First-principles data

We ran r2SCAN on trigonal AlGaLa [P3m1, no. 156] and found that its formation energy from the elements is -0.67 eV per atom.